Zn₂Mo₃O₈ (P2₁3)
functional: r²SCAN
formation energy: -1.91 eV atom⁻¹

CsPbCl₂F (Amm2)
functional: r²SCAN+rVV10
formation energy: -2.12 eV atom⁻¹

Pb₂OSe (P2₁/m)
functional: rev-vdW-DF2
total magnetic moment per atom: 0.00 μB per atom

Mg₂Al₃Ge₄ (P3̄m1)
functional: r²SCAN
total magnetic moment per atom: 0.00 μB per atom

YRu2Si2 (I4/mmm)
functional: r²SCAN
calculated band-gap energy: 0.00 eV

SrSn₂Cl₆ (P6̄2m)
functional: r²SCAN+rVV10
cell volume per atom: 24.4 Å^3/atom

MgAu2SnS4 (I-42m)
functional: r²SCAN+rVV10
cell volume per atom: 23.1 Å^3/atom

BaNi2Si (P63/mmc)
functional: r²SCAN
cell volume per atom: 19.7 Å^3/atom

cubic Mg₂Ge
functional: r²SCAN+rVV10
cell volume per atom: 21.4 Å^3/atom

KF5 (Fmm2)
functional: vdW-DF3-opt2
cell volume per atom: 14.7 Å^3/atom

Ba₄BiAsO (I4mm)
functional: a fit to the RPA's screening (on r²SCAN's bands)
range-separation parameter: 1.14 Å⁻¹

Ti₉Rh₇ (Cm)
functional: r²SCAN
formation energy: -0.71 eV atom⁻¹

NiCr2S4 (C2/m)
functional: r²SCAN, averaged at 300 K
direction-averaged hole mass: 1.30 m_0

Lu₂IrPd (P4/mmm)
functional: r²SCAN
remark: the magnetic order is undecided
total magnetic moment per atom: 0.00 μB per atom

ZnSe8 (C2)
functional: r²SCAN+rVV10
calculated band-gap energy: 0.83 eV

LiNi₃O₄ (Cmmm)
functional: r²SCAN+U
remark: the magnetic order is undecided
total magnetic moment per atom: 0.12 μB per atom